At the RPBE//rev-vdW-DF2 level, CH3N(CH2)CH3 adsorbed on Al-terminated Al3Ti(110) (remark: the same calculation in rev-vdW-DF2 missed its lab check) shows a formation energy w.r.t. CH<sub>4</sub>(g) + NH<sub>3</sub>(g) + H<sub>2</sub>(g) of 3.37 eV.

At the RPBE//rev-vdW-DF2 level, Ru(acac)(CO)2 adsorbed on Al-terminated RuAl(100) (acac: acetylacetonate) (remark: the same calculation in rev-vdW-DF2 missed its lab check) shows an E<sub>f</sub> (vs. Ru(s), CH<sub>4</sub>(g), H<sub>2</sub>O(g), H<sub>2</sub>(g)) of 7.81 eV.

According to RPBE//rev-vdW-DF2, MoO* on Si-terminated t-MoSi<sub>2</sub>(112) (remark: the same calculation in rev-vdW-DF2 missed its lab check) has a ΔE<sub>f</sub> (vs. Mo(s), H<sub>2</sub>O(g), H<sub>2</sub>(g)) of -0.55 eV.

At the DD-PBE0 level, N_O in amorphous In-Ga-Zn-O (In:Ga:Zn = 2:1:1) (fourfold oxygen site, In–O bonds of 2.10, 2.17, 2.19 and 2.38 Å before substitution, ε<sub>F</sub> at the CBM, ½N<sub>2</sub> and ½O<sub>2</sub> as references) (remark: a learned potential made the glass; not checked against measurements, and a related check on crystals missed; one site in one model) shows an energy of formation for charge state -1 of 3.24 eV.

At the HSE06 (relaxed in HSE06) level, a +2 charged peroxide defect (self-trapped holes) in amorphous indium gallium zinc oxide (In:Ga:Zn = 1:1:2) (on atoms within a few Å of an O site at the top of the valence band, originally bonded to Zn at 1.93 Å, In at 2.13 Å, Zn at 2.15 Å, In at 2.45 Å, Fermi level at the conduction band minimum, against the perfect film) (remark: a learned potential made the glass; not checked against measurements, and a related check on crystals missed; one site in one model; includes a lasting rearrangement of the glass) shows an energy of formation for charge state +2 of 4.06 eV.

According to optB88-vdW//rev-vdW-DF2, Ir(C2H4) adsorbed on Al/Ir-terminated IrAl(110) (remark: the same calculation in rev-vdW-DF2 missed its lab check) has a ΔE<sub>f</sub> (vs. Ir(s), CH<sub>4</sub>(g), H<sub>2</sub>(g)) of 2.20 eV.

At the r2SCAN+rVV10//rev-vdW-DF2 level, Cp adsorbed on Mo(110) precovered with 11.4 O per nm² (in-plane cell area 1.75 nm²) (remark: the same calculation in rev-vdW-DF2 missed its lab check on clean surfaces; the layer has a lower arrangement that the search missed) shows a ΔE<sub>f</sub> [CH<sub>4</sub>(g)/H<sub>2</sub>(g) reference] of 4.92 eV.

According to rev-vdW-DF2, CH3CHC adsorbed on Rh(111) (remark: this method missed its lab check) has a ΔE<sub>f</sub> [CH<sub>4</sub>(g)/H<sub>2</sub>(g) reference] of 1.98 eV.

According to HISS, (O<sub>2</sub>)_i in a-InZnO (In:Zn = 1:1) (at a void-edge site hosting molecular O<sub>2</sub> (S = 1) at q = 0, neither O coordinated to a metal, E<sub>F</sub> = E<sub>C</sub>, O<sub>2</sub> gas reference) (remark: a learned potential made the glass; not checked against measurements, and a related check on crystals missed; without dispersion; one site in one model) has an energy of formation for charge state 0 of 0.86 eV, an energy of formation for charge state -1 of 0.53 eV and an energy of formation for charge state -2 of -0.18 eV.

According to HSE06 (relaxed in HSE06), N on O's site in amorphous In-Ga-Zn oxide (In:Ga:Zn = 4:2:3) (at an O site originally bonded to Ga at 1.80 Å, Zn at 1.89 Å, In at 2.14 Å, Fermi level at the conduction band minimum, against ½N2 and ½O2) (remark: a learned potential made the glass; not checked against measurements, and a related check on crystals missed; one site in one model) has an energy of formation for charge state +1 of 5.64 eV, an energy of formation for charge state 0 of 4.85 eV and an energy of formation for charge state -1 of 3.80 eV.

According to optB88-vdW//rev-vdW-DF2, Ti(N(CH3)2)Cl adsorbed on Si-terminated C54-TiSi2(111) (remark: the same calculation in rev-vdW-DF2 missed its lab check) has a formation energy (reference states: Ti(s), CH<sub>4</sub>(g), NH<sub>3</sub>(g), HCl(g), H<sub>2</sub>(g)) of -1.56 eV.

At the HISS level, the F dopant at the O site of amorphous In-Zn-O with cation ratio In:Zn = 1:5 (O site with Zn–O = 1.98 Å and In–O = 2.09, 2.10 Å before defect formation, E<sub>F</sub> = E<sub>CBM</sub>, chemical potentials from ½F<sub>2</sub> and ½O<sub>2</sub>) (remark: a learned potential made the glass; not checked against measurements; one site in one model; includes a lasting rearrangement of the glass) shows an energy of formation for charge state -1 of -0.81 eV.

At the rev-vdW-DF2 level, adsorbed CNC(CH2)NC on Ru(0001) with preadsorbed O at 9.8 atoms/nm² (slab area 1.02 × 10⁻¹⁴ cm² per cell) (remark: this method missed its lab check on clean surfaces) shows a formation energy w.r.t. CH<sub>4</sub>(g) + NH<sub>3</sub>(g) + H<sub>2</sub>(g) of 6.91 eV and a change in adsorbate binding energy from the clean surface (positive = weakened, negative = strengthened) of 1.67 eV.

According to HSE, the F dopant at the O site of amorphous In-Zn-O with cation ratio In:Zn = 5:1 (fourfold oxygen site, In–O bonds of 2.08, 2.17, 2.28 and 2.29 Å before substitution, ε<sub>F</sub> at the CBM, ½F<sub>2</sub> and ½O<sub>2</sub> as references) (remark: a learned potential made the glass; not checked against measurements; one site in one model) has an energy of formation for charge state +1 of -1.52 eV.

At the rev-vdW-DF2 level, CHNHC adsorbed on Ir(111) (remark: this method missed its lab check) shows a formation energy w.r.t. CH<sub>4</sub>(g) + NH<sub>3</sub>(g) + H<sub>2</sub>(g) of 2.66 eV.

According to DD-PBE0, oxygen interstitial (O_i) in a-In-Ga-Zn-O with In:Ga:Zn = 5:1:6 (at a site where it rests at charge 0 as a peroxide ion, with O bonded to In at 2.17 Å, Zn at 2.21 Å, In at 2.55 Å, and O bonded to In at 2.13 Å, In at 2.38 Å, In at 2.41 Å, Fermi level at the conduction band minimum, against ½O2) (remark: a learned potential made the glass; not checked against measurements, and a related check on crystals missed; one site in one model) has an energy of formation for charge state 0 of 0.52 eV and an energy of formation for charge state -2 of -1.14 eV.

At the rev-vdW-DF2 level, PH<sub>2</sub> adspecies on the Si termination of Mo<sub>5</sub>Si<sub>3</sub>(110) (remark: this method missed its lab check) shows a ΔE<sub>f</sub> [PH<sub>3</sub>(g)/H<sub>2</sub>(g) reference] of -1.83 eV.

According to HISS, interstitial O in amorphous In-Ga-Zn oxide (In:Ga:Zn = 1:3:2) (at a site where it rests at charge 0 as a peroxide ion, with O bonded to Ga at 1.87 Å, Zn at 2.13 Å, In at 2.46 Å, and O bonded to In at 2.18 Å, In at 2.26 Å, Fermi level at the conduction band minimum, against ½O2) (remark: a learned potential made the glass; not checked against measurements, and a related check on crystals missed; one site in one model) has an energy of formation for charge state 0 of 0.61 eV and an energy of formation for charge state -2 of -2.66 eV.

According to r2SCAN+rVV10//rev-vdW-DF2, Ti(CH3C(CH2)CH3)Cl3 adsorbed on Al-terminated γ-TiAl(110) (remark: the same calculation in rev-vdW-DF2 missed its lab check; some starts fell apart, so it may be short-lived; the slab's lower magnetic state isn't used) has an E<sub>f</sub> (vs. Ti(s), CH<sub>4</sub>(g), HCl(g), H<sub>2</sub>(g)) of -2.67 eV.

At the HSE level, substitutional F at the O site in amorphous In<sub>2</sub>O<sub>3</sub> (O site, pre-defect bonds to In of 2.04/2.05/2.10 Å, E<sub>F</sub> = E<sub>C</sub>, vs. ½F<sub>2</sub> and ½O<sub>2</sub>) (remark: a learned potential made the glass; not checked against measurements; one site in one model; may include the glass's own relaxation) shows an energy of formation for charge state +1 of -1.30 eV.

According to rev-vdW-DF2, CH<sub>3</sub>C(CH)NCHCHN* on Al/Ni-terminated NiAl(110) (remark: this method missed its lab check) has a formation energy w.r.t. CH<sub>4</sub>(g) + NH<sub>3</sub>(g) + H<sub>2</sub>(g) of 5.61 eV.

At the optB88-vdW//rev-vdW-DF2 level, AlH(Me-amd) adsorbed on Al-terminated θ-CuAl2(001) (Me-amd: N,N'-dimethylacetamidinate) (remark: the same calculation in rev-vdW-DF2 missed its lab check) shows an E<sub>f</sub> (vs. Al(s), CH<sub>4</sub>(g), NH<sub>3</sub>(g), H<sub>2</sub>(g)) of 1.96 eV.

According to r²SCAN, a single F-for-O substitution in a low-density model of amorphous InGaZnO<sub>4</sub> at 5.53 g/cm³ (O site originally coordinated by Ga (1.81 Å), Zn (1.92 Å) and In (2.13 Å), E<sub>F</sub> at the CBM, referenced to ½F<sub>2</sub> and ½O<sub>2</sub>) (remark: a learned potential made the glass; not checked against measurements; one site in one model) has an energy of formation for charge state +1 of -0.63 eV and an energy of formation for charge state -1 of 0.49 eV.

According to HSE, vacant O site near the junction of Al<sub>2</sub>O<sub>3</sub> with the (001) surface of Si (3.8 Å into the amorphous Al2O3 from interface 2, the lower (001) face of Si against Al2O3, at a site bonded to 3 Al, Fermi level at the VBM of Si, against O2 molecules) (remark: one site in one model; includes a wider rearrangement of the stack; not converged with the cell's size; an unsure charge correction; a lower structure may be missing; not checked against measurements) has a formation energy for a defect charge of +2 of 5.11 eV.